Calculated properties

O-decorated Σ3(112) GB in Mo (interstitial position 2)
functional: PET-MAD (a learned potential)
segregation energy normalised per defect: -1.67 eV
grain boundary energy per unit area: -1.61 J/m^2
excess volume Vex: 0.562 Å

Cu Σ17(410) GB with S substituting for Cu at the small-volume site
functional: PET-MAD (a learned potential, grain ang: 16, relaxed ang: 12)
segregation energy normalised per defect: -0.751 eV
grain boundary energy per unit area: 0.504 J/m^2
excess volume Vex: 0.755 Å

Ir Σ11(113) GB with Si substituted at its most open site
functional: PET-MAD (a learned potential)
segregation energy normalised per defect: -0.0280 eV
grain boundary energy per unit area: 0.419 J/m^2
excess volume Vex: 1.22 Å

Mo Σ5(100) twist GB containing two vacancies (one at the expanded site, one at the compressed site)
functional: PET-MAD (a learned potential)
segregation energy normalised per defect: -2.35 eV
grain boundary energy per unit area: 2.29 J/m^2
excess volume Vex: 0.242 Å

Σ11(113) grain boundary in iridium with hydrogen occupying interstitial position 1
functional: r2SCAN meta-GGA
segregation energy normalised per defect: -0.416 eV
grain boundary energy per unit area: 0.0539 J/m^2
excess volume Vex: 0.268 Å
specific resistance γR: 0.329 fΩ m²

a Σ3(111) grain boundary in Ir with B in hole 1
functional: PET-MAD (a learned potential, grain ang: 19, relaxed ang: 15)
segregation energy normalised per defect: -0.673 eV
grain boundary energy per unit area: -1.63 J/m^2
excess volume Vex: 1.05 Å

Ru (101̄4) GB with C segregated to interstices 1 and 3 and O to interstice 2
functional: r2SCAN (VASP, on a learned potential's structure, coarse mesh)
segregation energy normalised per defect: -1.25 eV
grain boundary energy per unit area: -0.265 J/m^2

a Σ3(112) grain boundary in Mo with C in hole 1, in a 2-fold cell
functional: r2SCAN meta-GGA
segregation energy normalised per defect: -1.56 eV
grain boundary energy per unit area: -0.346 J/m^2
excess volume Vex: 0.327 Å
specific resistance γR: 0.7852 fΩ m²

(101̄3) ruthenium grain boundary with sulfur in interstice 1 and the compressed host atom removed
functional: PET-MAD (a learned potential)
segregation energy normalised per defect: -0.398 eV
grain boundary energy per unit area: 1.67 J/m^2
excess volume Vex: 1.08 Å

a (10-13) grain boundary in Ru with C in hole 1 and its tight atom taken out
functional: PET-MAD (a learned potential)
segregation energy normalised per defect: -0.575 eV
grain boundary energy per unit area: 1.42 J/m^2
excess volume Vex: 0.765 Å

Σ19(331) grain boundary in Cu (structure 2) with O at interstitial site 1
functional: PET-MAD (a learned potential)
segregation energy normalised per defect: -0.877 eV
grain boundary energy per unit area: 0.591 J/m^2
excess volume Vex: 0.409 Å

2-fold supercell of the (101̄3) grain boundary in ruthenium with one expanded site and one compressed site left vacant
functional: r2SCAN meta-GGA
segregation energy normalised per defect: -0.325 eV
grain boundary energy per unit area: 2.58 J/m^2
excess volume Vex: 0.588 Å
specific resistance γR: 0.6159 fΩ m²

Rh Σ13(320) GB with substitutional S at the small-volume site
functional: PET-MAD (a learned potential)
segregation energy normalised per defect: -1.05 eV
grain boundary energy per unit area: 0.774 J/m^2
excess volume Vex: 0.669 Å

B-decorated Σ9(221) GB of Co (interstitial position 1)
functional: r2SCAN (VASP)
segregation energy normalised per defect: -1.71 eV

Σ5(100) twist grain boundary in Cu (structure 2) with a vacancy at the compressed site
functional: LDA (VASP, on a learned potential's structure)
segregation energy normalised per defect: -0.219 eV
grain boundary energy per unit area: 1.78 J/m^2

(202̄1) grain boundary in ruthenium where S occupies void 1 and O occupies void 2
functional: PET-MAD (a learned potential)
segregation energy normalised per defect: -1.42 eV
grain boundary energy per unit area: -1.07 J/m^2
excess volume Vex: 0.920 Å

(112̄3) grain boundary in Ru with interstitial O at site 1
functional: r2SCAN (VASP, on a learned potential's structure, coarse mesh)
segregation energy normalised per defect: -1.85 eV
grain boundary energy per unit area: 0.837 J/m^2

B-decorated Σ3(111) GB in W (interstitial position 1)
functional: PET-MAD (a learned potential)
segregation energy normalised per defect: -2.58 eV
grain boundary energy per unit area: -0.0120 J/m^2
excess volume Vex: 0.569 Å

Σ3 twist (110) grain boundary in Co, second form, with its roomy atom taken out and its tight atom taken out
functional: PET-MAD (a learned potential)
segregation energy normalised per defect: -1.90 eV
grain boundary energy per unit area: 1.14 J/m^2
excess volume Vex: 0.0698 Å

Cl-substituted (101̄1) grain boundary of Ru (small-volume site)
functional: LDA (Quantum ESPRESSO, on a learned potential's structure)
segregation energy normalised per defect: -1.86 eV

Σ5(210) GB in Ir with interstitial S at site 1
functional: PET-MAD (a learned potential)
segregation energy normalised per defect: -1.40 eV
grain boundary energy per unit area: 0.0417 J/m^2
excess volume Vex: 0.938 Å

Σ5(310) grain boundary in W with B at interstitial site 1 and C at interstitial site 2 (2-fold supercell)
functional: PET-MAD (a learned potential)
segregation energy normalised per defect: -3.13 eV
grain boundary energy per unit area: -1.01 J/m^2
excess volume Vex: 0.630 Å

Σ5(210) Cu grain boundary with C at interstitial site 1 and S at the loose substitutional site
functional: r2SCAN (our DFT code, relaxing)
segregation energy normalised per defect: -0.553 eV
grain boundary energy per unit area: -0.236 J/m^2
excess volume Vex: 1.91 Å
specific resistance γR: 0.8373 fΩ m²

a Σ17(223) grain boundary in Cu with C in hole 1 and C for its roomy atom
functional: PET-MAD (a learned potential)
segregation energy normalised per defect: -0.103 eV
grain boundary energy per unit area: 0.587 J/m^2
excess volume Vex: 0.579 Å